At the WC level, intermetallic CoZn (space group #187) ((0001)-plane biaxial strain: +2.25%) shows a calculated band gap of 0.0 eV.
At the r2SCAN level, SnWO5 (space group I4mm) (remark: doubtful: it includes the strain energy of another functional's geometry) shows an energy of formation of -1.9 eV per atom.